{"compound": "GaIr3Si4Y2", "space_group": "P-4m2", "system": "Ga-site Al, 1/4 substitution", "method": "DFT-PBEsol", "electronic DOS in a window of about ±0.4 eV centered on the Fermi energy [states/eV per atom]": 0.471}